DFT results

compound, space group, method, result
rhombohedral magnesium carbodiimide (MgCN2), R-3m, "a calculation of effective masses (r2SCAN on HSE06's structure, without spin-orbit coupling)", "average hole effective mass 1.59 mₑ; m*_DOS,e 2.23 mₑ; lightest principal electron mass 0.76 mₑ; effective electron mass m_n* in the direction of largest mass 1.08 mₑ; vertical energy gap from the conduction band edge to the next band up 3.38 eV; density of states effective mass of holes m_dh 3.29 mₑ"
tetragonal mercury indium selenide (HgIn2Se4), I-4, "r2SCAN+rVV10, averaged at 300 K", average hole effective mass 0.65 mₑ
rhombohedral Cu3Te3Y, R-3, "r2SCAN+rVV10, averaged at 300 K", average hole effective mass 0.37 mₑ
tetragonal manganese germanium diarsenide (MnGeAs2), I-42d, "r2SCAN, averaged at 300 K", average hole effective mass 0.99 mₑ
orthorhombic AsI2Sc3Se2, Immm, "a calculation of effective masses (r2SCAN on HSE06+D3's structure, without spin-orbit coupling)", "average hole effective mass 0.33 mₑ; m*_DOS,e 1.59 mₑ; lightest principal electron mass 0.34 mₑ; effective electron mass m_n* in the direction of largest mass 2.07 mₑ; vertical energy gap from the conduction band edge to the next band up 0.21 eV; density of states effective mass of holes m_dh 0.42 mₑ"
rhombohedral AlCaN3Sn, R3m, "r2SCAN, averaged at 300 K", average hole effective mass 1.93 mₑ
monoclinic CdO4SnSr, P2/m, "a calculation of effective masses (r2SCAN on HSE06's structure, without spin-orbit coupling)", "average hole effective mass 3.12 mₑ; m*_DOS,e 0.30 mₑ; lightest principal electron mass 0.28 mₑ; effective electron mass m_n* in the direction of largest mass 0.33 mₑ; vertical energy gap from the conduction band edge to the next band up 2.19 eV; density of states effective mass of holes m_dh 5.03 mₑ"
SrPbMgS4, I-4, "r2SCAN, averaged at 300 K", average hole effective mass 1.34 mₑ
rhombohedral BaPbSe2, R-3m, "r2SCAN+rVV10, averaged at 300 K", average hole effective mass 0.58 mₑ
tetragonal gallium(III) arsenate (GaAsO4), I-4, "a calculation of effective masses (r2SCAN on HSE06's structure, without spin-orbit coupling)", "average hole effective mass 9.21 mₑ; m*_DOS,e 0.51 mₑ; lightest principal electron mass 0.48 mₑ; effective electron mass m_n* in the direction of largest mass 0.54 mₑ; vertical energy gap from the conduction band edge to the next band up 4.55 eV; density of states effective mass of holes m_dh 16.12 mₑ"
orthorhombic ISeY, Pmmn, "r2SCAN, averaged at 300 K", average hole effective mass 0.90 mₑ
NaBeAs, P4/nmm, "a calculation of effective masses (r2SCAN on HSE06's structure, without spin-orbit coupling)", "average hole effective mass 0.36 mₑ; m*_DOS,e 1.70 mₑ; lightest principal electron mass 0.36 mₑ; effective electron mass m_n* in the direction of largest mass 1.10 mₑ; vertical energy gap from the conduction band edge to the next band up 0.37 eV; density of states effective mass of holes m_dh 1.89 mₑ"